Computed values

crystal & case & method & remark & depth of the thermodynamic transition level ε(+2/0) below the CBM, using the most stable site for each charge [eV] \\
\hline
an O vacancy in amorphous InGaZnO4 of low density (5.24 g/cm³) & 168-atom sample no. 1 & DD-PBE0 & a learned potential made the glass; not checked against measurements & 0.72 \\